First-principles data

r2SCAN run on K4U5O21Te2 in No. 2 finished: energy separation ΔE to the next valence band = 0.22 eV
r2SCAN with spin–orbit coupling run on UBa2Li2O6 in No. 166 finished: valence-band spin splitting = 0.00 meV, k-linear spin-splitting coefficient of the valence band = 0.00 eV Å, SOC-induced conduction-band spin splitting = 0.00 meV, conduction-band spin-splitting coefficient α = 0.00 eV Å
r2SCAN run on Al3AgSr in No. 107 finished: electronic DOS at the Fermi energy = 0.34 per eV per atom
r2SCAN run on NH4CsF2 in No. 62 finished: abs(CQ) for N = 0.296 MHz, highest N NQR frequency = 0.272 MHz
r2SCAN run on Ni4YLa3 in No. 25 finished: average net Bader charge per La atom = 1.12 e, average net Bader charge per Y atom = 1.49 e, average net Bader charge per Ni atom = -1.21 e
r2SCAN run on Zn2Ti3Sc2 in No. 160 finished: L* value = 79, colour parameter a* = -2, b* (CIELAB color) = 1, chroma C* = 3
r2SCAN+rVV10 run on TlSmP2Se6 in P21 finished: thallium electric field gradient (Vzz) = 4.87 ×10²¹ V/m², quadrupole asymmetry parameter for thallium = 0.24
r2SCAN run on ScAgZnSn in Pmmm finished: C_abs/V of a small sphere in water (400–700 nm) = 17 μm²/μm³, C_abs/V of a small sphere in water (700–1350 nm) = 6.6 μm²/μm³
r2SCAN run on ZrTiNb3 in Cmcm finished: NN Ti–Nb separation = 2.84 Å, NN Nb–Nb separation = 2.87 Å, NN Zr–Nb separation = 2.88 Å
r2SCAN+rVV10 run on Y6As5 in No. 12 finished: elastic constant C44 = 60.7 GPa, elastic constant C55 = 61.8 GPa, elastic constant C66 = 48.5 GPa, elastic constant C15 = -17.1 GPa, elastic constant C25 = 16.3 GPa, elastic constant C35 = 0.0 GPa
r2SCAN+rVV10 run on K2TlNpCl6 in P21/c finished: cell volume per atom = 31.4 Å^3/atom
r2SCAN run on Al3CuY2 in No. 8 finished: modulus of elasticity in shear = 56.5 GPa, Young's modulus of elasticity = 138 GPa, negative ratio of transverse to axial strain = 0.22, theoretical density = 4.40 g/cc, bulk modulus of elasticity = 81.4 GPa, universal elastic anisotropy index = 0.20
r2SCAN run on Ga7Li2 in No. 8 finished: formation energy per atom = -0.23 eV atom⁻¹
r2SCAN run on Au7Ba2As in No. 115 finished: average Bader volume of Ba = 26.3 Å3, average Bader volume of Au = 24.3 Å3, average Bader volume of As = 22.4 Å3
r2SCAN+rVV10 run on MnP2S6 in No. 5 finished: B0 = 27 GPa
r2SCAN run on YAu2Al4 in Pnma finished: yttrium electric field gradient (Vzz) = 5.01 ×10²¹ V/m², quadrupole asymmetry parameter for yttrium = 0.23
r2SCAN run on Sr2Pt6GeSi in C2/m finished: Sr 4d partial density of states at the Fermi level per eV per Sr atom = 0.13, Pt 5d partial density of states at the Fermi level per eV per Pt atom = 0.19, Ge 4s partial density of states at the Fermi level per eV per Ge atom = 0.024, Ge 4p partial density of states at the Fermi level per eV per Ge atom = 0.31, Si 3p partial density of states at the Fermi level per eV per Si atom = 0.24
r2SCAN run on tristrontium tellurate in No. 148 finished: distance to the convex hull = 37 meV atom⁻¹, cohesive energy = 4.99 eV atom⁻¹, theoretical density = 4.98 g/cc, formation enthalpy with spin-orbit coupling = -2.514 eV atom⁻¹
r2SCAN run on Sn3Pd12Zr in No. 123 finished: NN Pd–Pd separation = 2.81 Å, NN Pd–Sn separation = 2.81 Å, NN Zr–Pd separation = 2.81 Å
r2SCAN run on Pd7SrBa12 in No. 148 finished: n(Ba 5p) per atom summed over filled states = 6.0, DOS-weighted average of E − EF over occupied Ba 5p states = -14.25 eV, n(Pd 4d) per atom summed over filled states = 9.7, DOS-weighted average of E − EF over occupied Pd 4d states = -2.79 eV
r2SCAN run on Am3AlO5 in No. 140 finished: formation energy per atom = -3.06 eV atom⁻¹
r2SCAN+rVV10 run on MnK2GeSe4 in No. 121 finished: n(K 3p) per atom summed over filled states = 6.0, mean energy of the filled potassium 3p states measured from the valence band edge = -13.58 eV, n(Mn 3d) per atom summed over filled states = 5.3, mean energy of the filled manganese 3d states measured from the valence band edge = -2.48 eV, n(Ge 4s) per atom summed over filled states = 1.3, mean energy of the filled germanium 4s states measured from the valence band edge = -9.21 eV
r2SCAN run on Cu2CaBS4 in No. 121 (remark: metallic, and in good metals electrons carry most of the heat) finished: ratio of bulk modulus to shear modulus = 2.32, longitudinal wave speed cL = 5.78 km/s, shear wave velocity = 3.03 km/s, mean sound velocity vm = 3.38 km/s, Debye temperature = 395 K, κph,min = 1.0 W/m-K
r2SCAN+rVV10 run on SnTlRbCl4 in No. 107 finished: hole effective mass in the ab plane = 0.14 m₀